* adsorbed CH₂C on Al/Ni-terminated NiAl(110): optB88-vdW//rev-vdW-DF2 (remark: the same calculation in rev-vdW-DF2 missed its lab check) formation energy relative to CH₄(g) and H₂(g) 2.67 eV
* interstitial H near the interface of SiO2 on Si(001) under 1.5% biaxial compression, d = 8.3 Å into Si from interface 1, 2-fold Si coordination for q = +1, 1-fold for q = -1: HISS (remark: one site in one model; the same calculation in HSE06 missed its lab check) Fermi energy relative to the Si VBM at which charge states +1 and -1 are equally stable 0.94 eV
* bare (001) face of TiSi₂ in the C54 structure (Strukturbericht notation), reaction Hf(NMe2)4 → Hf(NMe2)3* + NMe2* (Hf(NMe2)4 = tetrakis(dimethylamido)hafnium) at a full inhibitor layer of pyridine (bound by pyridine → C5H4N* + H*; 3.8 per nm²), lateral cell area 1.57 nm², under 10 Pa of gas: transition-state theory on r2SCAN+rVV10 (remark: not checked against measurements; an unconfirmed saddle; the inhibitors move aside, over an unknown barrier; the slab has a lower form; with estimated vibrations) log10 of the forward prefactor in s⁻¹ at 250 °C, with the adsorbed state as the initial state 8.1, lg(k/s⁻¹) for the reaction starting from the adsorbed state, 250 °C -18.1
* reaction GeH₂Cl(g) + e⁻ → GeHCl⁺(g) + H(g) + 2e⁻: B2GP-PLYP-D3(BJ)//ωB97X-D3(BJ) (remark: not checked against measurements) thermochemical threshold Eth(0 K) 11.18 eV
* tetragonal dihafnium silicide (I4/mcm), Hf vacancy defect (VHf): r2SCAN + transition-state theory with r2SCAN vibrations (remark: this method missed its lab check on diffusion in compounds) log10 D_defect (cm²/s) at 300 °C, in-plane (⊥ c) -18.9
* amorphous SiO₂ surface bearing 4.1 OH groups per nm², tricarbonyl(1,3-cyclohexadiene)ruthenium adsorbed on a full inhibitor layer of butylphosphonic acid (bound by BuPO3H2 + OH* → PC4H10O3* + H2O; 3.4 per nm²), simulation cell cross-section 1.45 nm²: transition-state theory on rev-vdW-DF2//r2SCAN+rVV10 (remark: not checked against measurements; one patch of a glass that a learned potential made; the slab has a lower form; with estimated vibrations) log10[k_des,mol (s⁻¹)] at 150 °C 12.6
* the Σ29 (730)[001] symmetric tilt grain boundary in rock-salt TiN: LAK + Landauer transport (remark: the same calculation in r2SCAN missed its lab check on pure metals' clean boundaries) specific resistance 1.69 fΩ m², average electron reflection coefficient 67.2 %, Landauer–Büttiker conductance per unit area 0.3981 ×10¹⁵ S/m²
* amorphous oxide with a metal composition of In:Ga:Zn = 1:2:1, O atom (bonded to 1 In, 1 Ga and 1 Zn; 3.20 Å from the defect) at an O vacancy (charge 0; the missing O was bonded to 3 In; nearest metals In at 1.8 Å, In at 2.0 Å, In at 2.6 Å, Ga at 3.4 Å and Ga at 4.0 Å): HSE06 on r2SCAN geometries (remark: such values missed their lab check; a learned potential made the glass; includes a lasting rearrangement of the glass) ¹⁷O QCC (C_Q) 5.39 MHz
* surface reaction N₂O_ads → NO_ads + N_ads on single-crystal Rh(111): r2SCAN+rVV10//rev-vdW-DF2 (remark: not checked against measurements; the slab's lower magnetic state isn't used) surface reaction energy ΔE, each adsorbate in its own cell -2.05 eV
* β-Si₃N₄(0001) with a mixed termination of 6.0 OH nm⁻² and 6.0 NH nm⁻², etch step (*N)2(*NH)Si(OH) + HCl(g) → (*N)(*NH)SiCl(OH) + *NH (HCl breaking the Si-N back bond (to *N)), supercell cross-section 1.50 nm²: r2SCAN+rVV10 (remark: the surface is metastable, as it has a lower form; charges from the smooth valence density) combined Bader charge of the atoms originally in the gas phase, with the products still adsorbed -0.29 e
* gaseous SnMe2Br⁺, singlet, cation of: bromodimethyltin: ωB97X-D3(BJ) Sn Hirshfeld charge 0.82 e, net charge on each methyl ligand from Hirshfeld population analysis 0.09 e, Br Hirshfeld charge 0.00 e
* electron-attachment-induced cleavage of vapor-phase TiF₄(NH₃) into neutral TiF₃(NH₃) and the atomic fluorine anion: PBE0-D3(BJ)//ωB97X-D3(BJ) (remark: not checked against measurements) thermochemical threshold Eth(0 K) 2.12 eV
* the reaction SiHCl3* → SiCl3* + H* on Si-terminated tetragonal MoSi2(112) precovered with 12.1 O per nm², 1.24 nm² cell: RPBE//rev-vdW-DF2 (remark: the layer has a lower arrangement that the search missed; the surface itself rearranges; may include a further rebuilding of the surface; only an estimate, as no saddle converged) transition-state energy referenced to the vapour-phase reactant 1.60 eV
* Si(100)-(2×1), with one Cl on each dimer atom, etch step (*Si)2(*SiCl)GeCl → the surface without it + GeCl2(g) (GeCl2 leaving, with its neighbour's Cl; Ge in place of the reacting Si atom), 1.18 nm² cell: r2SCAN+rVV10 (remark: this method missed its lab check on desorption; for the first to leave a perfect terrace; other bonds change too) E_rxn to the isolated products 5.09 eV
* the aqueous equilibrium [TeOF2(OH)3]⁻ + HF ⇌ [TeOF3(OH)2]⁻ + H2O: PBE0-D3(BJ)/SMD//B3LYP-D4 with 12 explicit outer waters (remark: not checked against measurements, and ωB97M-V/SMD's mean absolute error on binding constants is 1.8 log units) log Keq at 25 °C 2.3
* adsorbed CH₃CHCH₂ on Co/Si-terminated CoSi₂(110): detailed balance with unit sticking on rev-vdW-DF2 (remark: this method missed its lab check on binding energies) common logarithm of the desorption rate coefficient k_des in s⁻¹ at 200 °C 4.1, common logarithm of the desorption rate coefficient k_des in s⁻¹ at 300 °C 6.5, common logarithm of the desorption rate coefficient k_des in s⁻¹ at 400 °C 8.1
* AlN (P63mc), Ge on Al's site at the inversion domain boundary of the type IDB* on (10-10), charge +1: DFT (r2SCAN) net atomic charge of Ge from Bader analysis, site nearest the fault plane 2.08 e, nearest-neighbour distance of Ge at the site closest to the fault plane 1.859 Å, Bader charge of Ge far from the fault 2.08 e, nearest-neighbor distance of Ge far from the fault 1.871 Å
* Ta2C (P-3m1), Co migration by the vacancy mechanism, on Ta's site, paired with a vacancy of Ta: DFT (r2SCAN) (remark: not checked against measurements) solute–vacancy binding energy (positive = attractive) 0.72 eV
* gas-phase abstraction pathway from Ga(CH₃)₃ + H to Ga(CH₂)(CH₃)₂ + H₂: PW6B95-D3(BJ)//ωB97X-D3(BJ) (remark: the same calculation in ωB97M-V missed its lab check on activation energies) doublet TS enthalpy relative to isolated reactants (T = 298 K) 22.6 kJ mol⁻¹
* H₃O⁺-promoted hydrolysis of the Si–O bond in the Sn silicate model cluster Si(OH)₃-OSn(OH)₃ in water, 3 extra explicit H2O, [etchant] = 1 M, associative pathway: r2SCAN-D4/SMD//B3LYP-D4 (remark: this method missed its lab check; includes the metal's uptake of water; the metal may hold too few waters; forms with a further bridge, which can be much lower, were left out) ΔG of the product complex vs. separated reactants (25 °C) -30.3 kJ mol⁻¹
* the aqueous conversion of [TiCl(H2O)5]³⁺ (octahedral, singlet) to [TiCl(H2O)7]³⁺ (square antiprismatic, singlet), balanced by liquid water: r2SCAN-D4/SMD//B3LYP-D4 with no outer waters (remark: not checked against measurements) standard Gibbs free energy change at 25 °C 25.6 kJ mol⁻¹
* clean (0001) facet of Ru, reaction RuO4 → RuO3* + O* at a full inhibitor layer of 2,2,6,6-tetramethyl-3,5-heptanedione (enol) (bound by Hthd → C11H19O2* + ½ H2; 1.9 per nm²), lateral cell area 1.57 nm², under 10 Pa of gas: transition-state theory on r2SCAN+rVV10 (remark: not checked against measurements; from a constrained structure, not a true saddle; the inhibitors move aside, over an unknown barrier; the top may be a constrained point on the way into the layer; with estimated vibrations) log10 γ (γ = reaction probability per collision) at 250 °C 0.0
* amorphous In-Ga oxide (In:Ga = 3:1), O atom (bonded to 4 In; 2.96 Å from the defect) at an O vacancy (charge 0; the missing O was bonded to 3 In; nearest metals In at 1.7 Å, In at 2.0 Å, In at 2.1 Å, In at 3.7 Å and In at 3.7 Å): HSE06 on r2SCAN geometries (remark: such values missed their lab check; a learned potential made the glass; the structure isn't a minimum in HSE06; it may ionize in a larger cell) ¹⁷O QCC (C_Q) 3.36 MHz
* splitting of adsorbed Al(CH₃CH(CH₂)CH₃)F₂ into surface-bound Al(CH₃CH(CH₂)CH₃)F and one fluorine adatom on the Al/Co-terminated (110) face of CoAl: harmonic transition-state theory on optB88-vdW//rev-vdW-DF2 (remark: the same calculation in rev-vdW-DF2 missed its lab check on barriers) log10 kf(200 °C) in s⁻¹ 5.6, log10 kf(300 °C) in s⁻¹ 6.9, log10 kf(400 °C) in s⁻¹ 7.9, 300 °C reverse rate constant per site at unit coverages, log10(k/s⁻¹) 12.0, reactive sticking coefficient at 300 °C (log10) 0.0
* monoclinic hafnia, N interstitial defect (Nᵢ), charge 0, spin 1/2, about C1 symmetry, nucleus: Hf with 7 O at 2.07 to 2.30 Å and 1 N at 2.21 Å, 2.21 Å from the atom with the most spin: hybrid DFT (HSE06) spin density integrated over the atom's Voronoi cell -0.007 electrons, integrated d spin density inside the atomic PAW sphere -0.008 electrons
* CH₂CH(CH₂)O* + O* -> CH₂CH(CH)O* + OH* on Mo (111): optB88-vdW//rev-vdW-DF2 (remark: not checked against measurements) surface reaction energy ΔE, each adsorbate in its own cell 0.50 eV
* isolated Br⁰–Cd⁰ atom pair, lowest state found, positive when the dipole vector (− to +) points toward Cd: scalar-relativistic r2SCAN dipole at 0.3 Å internuclear separation 5.18 D, dipole at 0.35 Å internuclear separation -0.43 D, dipole at 0.4 Å internuclear separation -3.29 D, dipole at 0.45 Å internuclear separation -0.71 D, dipole at 0.5 Å internuclear separation -1.24 D, dipole at 0.6 Å internuclear separation 1.09 D
* gas-phase reaction NiCp2 + HF → NiCpF + CpH: CCSD(T)//PBE0-D3(BJ) (remark: not checked against measurements; the program warned about an electronic state) heat of reaction at 298 K (ΔH, negative if exothermic) 91.6 kJ mol⁻¹
* Al₂O₃/In-terminated InAs(001), As atom (bonded to 4 In at 2.63 to 2.64 Å; 8.2 Å into the InAs from the interface) in a stack: hybrid DFT (HSE06) (remark: one small model of the interface) IAO partial charge on As in the ground state -0.26 e
* a single Ir adatom on Ir(111) under 1.5% of biaxial tension: RPBE (remark: the same calculation in r2SCAN+rVV10 missed its lab check on metal adatoms) energy change on adsorbing an isolated atom on the surface (negative if bound) -4.973 eV
* gaseous ZnCl(iPr-amd), name: chloro(N,N'-diisopropylacetamidinato)zinc: ωB97M-V//ωB97X-D3(BJ) Zn 4s contribution to the orbital occupied by the extra electron at the optimized anion geometry 54 %, N 2p contribution to the orbital occupied by the extra electron at the optimized anion geometry 8 %, Cl 3p contribution to the orbital occupied by the extra electron at the optimized anion geometry 8 %, share of the attached electron's orbital in the relaxed anion not accounted for by the isolated atoms' occupied shells 24 %, RMS radius of the excess-electron orbital in the relaxed anion 2.1 Å
* isolated Cl⁰–Os⁰ atom pair, energies in the center-of-mass system, collision at zero impact parameter, lowest state found: scalar-relativistic CCSD(T) (remark: not checked against measurements; lacks spin-orbit coupling, which matters here) closest-approach distance at 1 eV 1.702 Å, closest-approach distance at 3 eV 1.640 Å, closest-approach distance at 10 eV 1.501 Å, closest-approach distance at 30 eV 1.304 Å, closest-approach distance at 100 eV 1.056 Å